Compound & Space group & Case & Functional & Remark & Result \\
\hline
Si & - & Ge–Cu complex (Ge$_{Si}$–Cu$_{i}$), net charge 0, spin state S = 1/2, defect symmetry ~C2v & r2SCAN on HSE06 geometries & probably depends on the cell's size & total spin population on the Cu atoms 0.10 electrons; total spin population on the Ge atoms 0.01 electrons; total spin population on the Si atoms 0.89 electrons \\
α-quartz SiO$_{2}$ & P3$_{2}$21, trigonal & Sn–Cu complex (Sn$_{Si}$–Cu$_{i}$), q = +2, S = 1/2, approximately C1 symmetry & DD-PBE0 on HSE06 geometries & - & total spin population on the Cu atoms 0.85 electrons; total spin population on the O atoms 0.14 electrons; total spin population on the Si atoms 0.00 electrons; total spin population on the Sn atoms 0.00 electrons \\
ZnO & - & Cu–N complex (CuZn–NO), charge state +3, total spin 1/2, point group approx. Cs & DD-PBE0 on HSE06 geometries & may be spin-contaminated & total spin population on the Cu atoms -0.45 electrons; total spin population on the N atoms 1.04 electrons; total spin population on the O atoms 0.37 electrons; total spin population on the Zn atoms 0.04 electrons \\